DFT results

complex formation step [AlF₅(H₂O)]²⁻ + F⁻ ⇄ [AlF₆]³⁻ + H₂O in aqueous medium by r2SCAN-D4/SMD//B3LYP-D4 with 12 explicit outer waters (remark: the same calculation in ωB97M-V/SMD missed its lab check; the method's mean absolute error on like measurements is 1.9 log units) => log₁₀ K_bind (25 °C) 0.4
formation of [In(C₃H₅O₃)(H₂O)₄]²⁺ and 2 H₂O from [In(H₂O)₆]³⁺ and C₃H₅O₃⁻ in aqueous solution, ligand, in any protonation state: L-lactate by ωB97M-V/C-PCM//B3LYP-D4 with no outer waters (remark: the same calculation in ωB97M-V/SMD missed its lab check) => log₁₀ K_bind (25 °C) 15.4
the aqueous equilibrium [La(H2O)9]³⁺ + F⁻ ⇌ [LaF(H2O)8]²⁺ + H2O by r2SCAN-D4/SMD//B3LYP-D4 with no outer waters (remark: the same calculation in ωB97M-V/SMD missed its lab check; the method's mean absolute error on like measurements is 8.8 log units) => log₁₀ K_bind (25 °C) 15.9
formation of [Mg(C₂H₄NO₂)(H₂O)₄]⁺ from [Mg(H₂O)₆]²⁺ and C₂H₄NO₂⁻ with release of 2 H₂O in aqueous solution, ligand, in any protonation state: glycinate by r2SCAN-D4/SMD//B3LYP-D4 with no outer waters (remark: the same calculation in ωB97M-V/SMD missed its lab check; the method's mean absolute error on like measurements is 8.8 log units) => log₁₀ K_bind (25 °C) 8.3
[In(H₂O)₆]³⁺(aq) + C₇H₃NO₄²⁻(aq) ⇌ [In(C₇H₃NO₄)(H₂O)₄]⁺(aq) + 2 H₂O, ligand, in any protonation state: dipicolinate by LC-ωPBE-D3(BJ)/SMD//B3LYP-D4 with no outer waters (remark: the same calculation in ωB97M-V/SMD missed its lab check; the method's mean absolute error on like measurements is 8.8 log units) => log₁₀ K_bind (25 °C) 28.6
conversion of aqueous [Zn(CH₂N₅)(H₂O)₅]⁺ and CH₂N₅⁻ into dissolved [Zn(CH₂N₅)₂(H₂O)₄] plus H₂O, ligand, in any protonation state: 5-aminotetrazolate by r2SCAN-D4/SMD//B3LYP-D4 with no outer waters (remark: the same calculation in ωB97M-V/SMD missed its lab check; the method's mean absolute error on like measurements is 8.8 log units) => log₁₀ K_bind (25 °C) 5.0
[Mn(H₂O)₆]²⁺ + C₆H₅N₃ ⇌ [Mn(C₆H₅N₃)(H₂O)₅]²⁺ + H₂O in water, ligand, in any protonation state: benzotriazole by ωB97M-V/SMD//B3LYP-D4 with no outer waters (remark: this method missed its lab check; the method's mean absolute error on like measurements is 8.1 log units) => log₁₀ K_bind (25 °C) -0.8, ΔG°_rxn(25 °C) 4.4 kJ/mol
reaction of [Ni(H₂O)₆]²⁺ with C₂H₆O₂ in water to give [Ni(C₂H₆O₂)(H₂O)₄]²⁺ and 2 H₂O, ligand, in any protonation state: ethylene glycol by r2SCAN-D4/SMD//B3LYP-D4 with no outer waters (remark: the same calculation in ωB97M-V/SMD missed its lab check; the method's mean absolute error on like measurements is 8.8 log units) => log₁₀ K_bind (25 °C) 0.7
the aqueous equilibrium [In(H2O)6]³⁺ + C6H4O2²⁻ ⇌ [In(C6H4O2)(H2O)4]⁺ + 2 H2O, ligand, in any protonation state: catecholate by ωB97M-V/SMD//B3LYP-D4 with 12 explicit outer waters (remark: this method missed its lab check; the method's mean absolute error on like measurements is 1.8 log units) => log₁₀ K_bind (25 °C) 20.8, ΔG°_rxn(25 °C) -118.9 kJ/mol
aqueous complexation equilibrium Cu(H₂O)₄⁺ + N₂H₄ = Cu(N₂H₄)(H₂O)₂⁺ + 2 H₂O, ligand, in any protonation state: hydrazine by ωB97M-V/C-PCM//B3LYP-D4 with no outer waters (remark: the same calculation in ωB97M-V/SMD missed its lab check) => log₁₀ K_bind (25 °C) 5.0
ligand exchange [Au(H₂O)₂]⁺ + C₃H₄N₂ → [Au(C₃H₄N₂)(H₂O)]⁺ + H₂O in water, ligand, in any protonation state: pyrazole by ωB97M-V/C-PCM//B3LYP-D4 with no outer waters (remark: the same calculation in ωB97M-V/SMD missed its lab check) => log₁₀ K_bind (25 °C) 12.1
complexation equilibrium [InF(H₂O)₅]²⁺ + F⁻ ⇌ [InF₂(H₂O)₄]⁺ + H₂O in water by r2SCAN-D4/SMD//B3LYP-D4 with 12 explicit outer waters (remark: the same calculation in ωB97M-V/SMD missed its lab check; the method's mean absolute error on like measurements is 1.9 log units) => log₁₀ K_bind (25 °C) 4.3
ligand substitution [Mn(H₂O)₆]²⁺ + C₆H₄N₃⁻ ⇄ [Mn(C₆H₄N₃)(H₂O)₅]⁺ + H₂O in aqueous medium, ligand, in any protonation state: benzotriazole by PBE0-D3(BJ)/SMD//B3LYP-D4 with 12 explicit outer waters (remark: the same calculation in ωB97M-V/SMD missed its lab check; the method's mean absolute error on like measurements is 2.2 log units) => log₁₀ K_bind (25 °C) 2.5
[Sc(H₂O)₇]³⁺(aq) + C₃H₂O₄²⁻(aq) ⇌ [Sc(C₃H₂O₄)(H₂O)₄]⁺(aq) + 3 H₂O, ligand, in any protonation state: malonate by ωB97M-V/C-PCM//B3LYP-D4 with no outer waters (remark: the same calculation in ωB97M-V/SMD missed its lab check) => log₁₀ K_bind (25 °C) 34.9
the aqueous equilibrium [Hg(NH3)4]²⁺ + NH3 ⇌ [Hg(NH3)5]²⁺ by PBE0-D3(BJ)/SMD//B3LYP-D4 with no outer waters (remark: the same calculation in ωB97M-V/SMD missed its lab check; the method's mean absolute error on like measurements is 8.8 log units) => log₁₀ K_bind (25 °C) -1.6
the aqueous equilibrium [Ni(C2H7NO)(H2O)4]²⁺ + C2H7NO ⇌ [Ni(C2H7NO)2(H2O)2]²⁺ + 2 H2O, ligand, in any protonation state: ethanolamine by ωB97M-V/SMD//B3LYP-D4 with 12 explicit outer waters (remark: this method missed its lab check; the method's mean absolute error on like measurements is 1.8 log units) => log₁₀ K_bind (25 °C) 3.4, ΔG°_rxn(25 °C) -19.3 kJ/mol
the aqueous equilibrium [BiF2(H2O)5]⁺ + F⁻ ⇌ [BiF3(H2O)4] + H2O by PBE0-D3(BJ)/SMD//B3LYP-D4 with 12 explicit outer waters (remark: the same calculation in ωB97M-V/SMD missed its lab check; the method's mean absolute error on like measurements is 2.2 log units) => log₁₀ K_bind (25 °C) 1.9
[Ru(H₂O)₆]³⁺(aq) + C₂H₆O₇P₂²⁻(aq) ⇌ [Ru(C₂H₆O₇P₂)(H₂O)₄]⁺(aq) + 2 H₂O, ligand, in any protonation state: 1-hydroxyethane-1,1-diphosphonate by PBE0-D3(BJ)/SMD//B3LYP-D4 with 12 explicit outer waters (remark: the same calculation in ωB97M-V/SMD missed its lab check; the method's mean absolute error on like measurements is 2.2 log units) => log₁₀ K_bind (25 °C) 10.2
the aqueous equilibrium [Ru(H2O)6]³⁺ + C2H4N4 ⇌ [Ru(C2H4N4)(H2O)5]³⁺ + H2O, ligand, in any protonation state: 3-amino-1,2,4-triazole by PBE0-D3(BJ)/SMD//B3LYP-D4 with 12 explicit outer waters (remark: the same calculation in ωB97M-V/SMD missed its lab check; the method's mean absolute error on like measurements is 2.2 log units) => log₁₀ K_bind (25 °C) 9.5
formation of dissolved [Ni(S₂O₃)(H₂O)₅] from [Ni(H₂O)₆]²⁺ and S₂O₃²⁻ in water with release of H₂O, ligand, in any protonation state: thiosulfate by r2SCAN-D4/SMD//B3LYP-D4 with 12 explicit outer waters (remark: the same calculation in ωB97M-V/SMD missed its lab check; the method's mean absolute error on like measurements is 1.9 log units) => log₁₀ K_bind (25 °C) 6.6
the aqueous equilibrium [Pb(H2O)6]²⁺ + C2H3O2⁻ ⇌ [Pb(C2H3O2)(H2O)3]⁺ + 3 H2O, ligand, in any protonation state: acetate by DLPNO-CCSD(T)/CBS//B3LYP-D4 plus ωB97M-V/SMD solvation with no outer waters (remark: the same calculation in ωB97M-V/SMD missed its lab check; the method's mean absolute error on like measurements is 9.5 log units) => log₁₀ K_bind (25 °C) 11.5
[Ga(H₂O)₆]^3+ + C₂H₃N₃ <=> [Ga(C₂H₃N₃)(H₂O)₅]^3+ + H₂O (aqueous), ligand, in any protonation state: 1,2,4-triazole by ωB97M-V/SMD//B3LYP-D4 with 12 explicit outer waters (remark: this method missed its lab check; the method's mean absolute error on like measurements is 1.8 log units) => log₁₀ K_bind (25 °C) 3.7, ΔG°_rxn(25 °C) -21.1 kJ/mol
the aqueous equilibrium [Cd(NO3)(H2O)5]⁺ + NO3⁻ ⇌ [Cd(NO3)2(H2O)4] + H2O, ligand, in any protonation state: nitrate by r2SCAN-D4/SMD//B3LYP-D4 with no outer waters (remark: the same calculation in ωB97M-V/SMD missed its lab check; the method's mean absolute error on like measurements is 8.8 log units) => log₁₀ K_bind (25 °C) 1.4
complexation reaction [HfCl₄(H₂O)₂] + Cl⁻ ⇌ [HfCl₅(H₂O)]⁻ + H₂O in aqueous solution by ωB97M-V/C-PCM//B3LYP-D4 with no outer waters (remark: the same calculation in ωB97M-V/SMD missed its lab check) => log₁₀ K_bind (25 °C) 5.3
the aqueous equilibrium [Ga(C2H3O2)(H2O)5]²⁺ + C2H3O2⁻ ⇌ [Ga(C2H3O2)2(H2O)4]⁺ + H2O, ligand, in any protonation state: acetate by ωB97M-V/C-PCM//B3LYP-D4 with no outer waters (remark: the same calculation in ωB97M-V/SMD missed its lab check) => log₁₀ K_bind (25 °C) 19.9
the aqueous equilibrium [Zn(H2O)6]²⁺ + H3SiO4⁻ ⇌ [Zn(H3SiO4)(H2O)5]⁺ + H2O, ligand, in any protonation state: silicate by PBE0-D3(BJ)/SMD//B3LYP-D4 with 12 explicit outer waters (remark: the same calculation in ωB97M-V/SMD missed its lab check; the method's mean absolute error on like measurements is 2.2 log units) => log₁₀ K_bind (25 °C) 3.2
formation of [Bi(CH₃N₅)(OH)(H₂O)₅]²⁺ and 2 H₂O from [Bi(H₂O)₈]³⁺ and CH₂N₅⁻ in aqueous solution, ligand, in any protonation state: 5-aminotetrazolate by PBE0-D3(BJ)/SMD//B3LYP-D4 with no outer waters (remark: the same calculation in ωB97M-V/SMD missed its lab check; the method's mean absolute error on like measurements is 8.8 log units) => log₁₀ K_bind (25 °C) 11.6
[Co(NH₃)₃(H₂O)₃]²⁺ + NH₃ ⇌ [Co(NH₃)₄(H₂O)₂]²⁺ + H₂O in water by ωB97M-V/SMD//B3LYP-D4 with no outer waters (remark: this method missed its lab check; the method's mean absolute error on like measurements is 8.1 log units) => log₁₀ K_bind (25 °C) 4.1, ΔG°_rxn(25 °C) -23.5 kJ/mol
conversion of [Cd(H₂O)₇]²⁺ to [CdF(H₂O)₅]⁺ in water by uptake of one F⁻ ion and loss of 2 H₂O by DLPNO-CCSD(T)/CBS//B3LYP-D4 plus ωB97M-V/SMD solvation with no outer waters (remark: the same calculation in ωB97M-V/SMD missed its lab check; the method's mean absolute error on like measurements is 9.5 log units) => log₁₀ K_bind (25 °C) 15.3
aqueous equilibrium [Au(H2O)2]⁺ + C2O4²⁻ ⇌ [Au(C2O4)(H2O)]⁻ + H2O, ligand, in any protonation state: oxalate by r2SCAN-D4/SMD//B3LYP-D4 with no outer waters (remark: the same calculation in ωB97M-V/SMD missed its lab check; the method's mean absolute error on like measurements is 8.8 log units) => log₁₀ K_bind (25 °C) 12.1
the aqueous equilibrium [MnF2(H2O)4]⁺ + F⁻ ⇌ [MnF3(H2O)3] + H2O by r2SCAN-D4/SMD//B3LYP-D4 with no outer waters (remark: the same calculation in ωB97M-V/SMD missed its lab check; the method's mean absolute error on like measurements is 8.8 log units) => log₁₀ K_bind (25 °C) 19.1
aqueous complexation reaction [Ru(H₂O)₆]³⁺ + SO₄²⁻ = [Ru(SO₄)(H₂O)₅]⁺ + H₂O, ligand, in any protonation state: sulfate by PBE0-D3(BJ)/SMD//B3LYP-D4 with no outer waters (remark: the same calculation in ωB97M-V/SMD missed its lab check; the method's mean absolute error on like measurements is 8.8 log units) => log₁₀ K_bind (25 °C) 22.0